Co3Pd (space group Pmm2) was studied in DFT (r2SCAN), where its magnetic moment equals 1.5 Bohr magnetons per atom.